Ta grain-boundary diffusion in fcc Rh along the Σ5 (210)[001] symmetric tilt boundary by GGA-PBEsol (remark: the same calculation in r2SCAN missed its lab check) → ΔE_sub of Ta relative to the most stable Ta state there 0.00 eV, energy of the Ta_Rh–v_Rh pair above the most favourable Ta configuration there 0.98 eV, relative energy of the Ta interstitial or interstitialcy, referenced to the most stable Ta state there 1.12 eV
Ta diffusion along the (21-31) twin boundary in hcp Ru by RPBE (remark: the same calculation in r2SCAN missed its lab check) → ΔE_sub of Ta relative to the most stable Ta state there 0.00 eV, energy of the Ta_Ru–v_Ru pair above the most favourable Ta configuration there 0.97 eV, relative energy of the Ta interstitial or interstitialcy, referenced to the most stable Ta state there 1.43 eV